When F_i in a-In-Ga-Zn-O (In:Ga:Zn = 2:3:1) (charge state -1, F⁻ ion bound to one Ga at 1.99 Å and one In at 2.10 Å) is calculated with r²SCAN (remark: a learned potential made the glass), the maximum harmonic wavenumber ν̃_max of the defect atoms, host held fixed is 466 cm^-1 and the q_Bader of that F is -0.80 e.
We ran r²SCAN on O_i in low-density a-InGaZnO4 (ρ = 5.24 g/cm³) (charge -2, as an oxide ion, with O bonded to Ga at 1.80 Å, Ga at 2.00 Å, Zn at 2.03 Å) (remark: a learned potential made the glass) and found that its maximum harmonic wavenumber ν̃_max of the defect atoms, host held fixed is 675 cm^-1 and its q_Bader of that O is -1.33 e.